Simulation summary

formula, symmetry, case, method, remark, surface energy [J/m2]
LaMoO3, Pnma, (100) surface, r2SCAN+U, -, 1.48
Ti₁₀In₃Sb₃(112̄0) surface, P6̄2m, -, r2SCAN meta-GGA, -, 1.57
Ga₂SnTe(116) surface, I4̄2d, -, r2SCAN+rVV10, -, 0.65
Ta2Pd, Fmmm, (001) surface, r2SCAN meta-GGA, -, 2.01
FeCr₂Se₄(101) surface, C2/m, -, r2SCAN meta-GGA, -, 0.57
Ca₂Cu₃SbO₆(101̄1) surface, R3̄c, -, r2SCAN meta-GGA, perhaps lowered by a distortion, 1.17
LiAcBi(101̄1) surface, P6̄m2, -, GGA-PBEsol, -, 0.74
SrCu₄Si₃(210) surface, P4/mmm, -, r2SCAN meta-GGA, -, 1.04
CdGa4As4S, Cm, (30-2) surface, r2SCAN meta-GGA, -, 0.62
Bi₄Te(011̄1) surface, P3̄m1, -, r2SCAN+rVV10, -, 0.51
ordered Sn₀.₂₅Ge₀.₇₅(113) surface, P4̄m2, -, r2SCAN meta-GGA, -, 0.88
monoclinic FeGe(310) surface, -, -, r2SCAN meta-GGA, -, 1.39
InNb₃O₉(011) surface, P2₁/c, -, r2SCAN+rVV10, -, 1.14
Ta3MnFe8, R3m, (11-26) surface, r2SCAN meta-GGA, -, 2.78
Mg₃In₂Se₆(101̄0) surface, R3, -, r2SCAN meta-GGA, -, 0.48
CsAg₃Te₃(201̄) surface, C2/m, -, r2SCAN meta-GGA, perhaps lowered by a distortion, 0.21
tetrarooseveltite (BiAsO₄), -, (001) facet, r2SCAN meta-GGA, -, 0.61
MnAlSi(001) surface, I4mm, without spin polarization, r2SCAN meta-GGA, may be polar, 2.20
Sc3Te2Se2, C2/m, (001) surface, r2SCAN meta-GGA, -, 0.34
Pd₃Cu₁₃(001) surface, Amm2, -, r2SCAN meta-GGA, -, 1.70
NiPdGe₂(011) surface, P2₁/m, without spin polarization, r2SCAN meta-GGA, -, 1.15
Cs₂(O₂)Br(112̄) surface, C2/m, -, r2SCAN+rVV10, perhaps lowered by a distortion, 0.20
KBaBi2O6, I-42m, (001) surface, r2SCAN meta-GGA, -, 0.73
Fe₁₃Sn₂(12̄1) surface, P1̄, -, r2SCAN meta-GGA, -, 1.89
osarsite (OsAsS), -, (010) facet, r2SCAN+rVV10, -, 1.77
Na2ZnIn3, R-3m, (12-32) surface, r2SCAN meta-GGA, -, 0.45
MoF3, R-3c, (01-12) surface, r2SCAN+U, may be polar, 1.10
Sr3(BO3)P, P63/mmc, (10-13) surface, r2SCAN+rVV10, may be polar, 1.05
Sc₄Pd₃Cu(111) surface, P4/mmm, -, r2SCAN meta-GGA, -, 1.43
TaNbCu2Al2, Amm2, (011) surface, r2SCAN meta-GGA, -, 2.37
CsMgSbTe₃(021) surface, Cmc2₁, -, r2SCAN+rVV10, perhaps lowered by a distortion, 0.28
DyAlO₃(120) surface, Pnma, -, r2SCAN meta-GGA, -, 1.87